Simulation summary

Sc₃Sb₂Se in #164 by r²SCAN → crystallographic density Dx 5.338 g/cc, mean NN distance 2.857 Å, cell length a 4.055 Å, unit-cell edge length c 9.990 Å, average distance from the Sc site to its 6 nearest neighbors 2.874 Å
Y2GaC in R-3m by r²SCAN → crystallographic density Dx 5.065 g/cc, mean NN distance 2.663 Å, cell length a 3.594 Å, unit-cell edge length c 22.82 Å, average distance from the Ga site to its 12 nearest neighbors 3.399 Å
HfZrPtTe6 in Cm by r²SCAN+rVV10 → crystallographic density Dx 7.652 g/cc, mean NN distance 2.759 Å, cell length a 15.37 Å, b lattice parameter 3.986 Å, unit-cell edge length c 9.166 Å, β angle of the conventional unit cell 108.1 degrees
BaBi2S4 in R-3m by r²SCAN+rVV10 → crystallographic density Dx 5.837 g/cc, mean NN distance 2.878 Å, cell length a 4.154 Å, unit-cell edge length c 39.04 Å, average distance from the Ba site to its 6 nearest neighbors 3.095 Å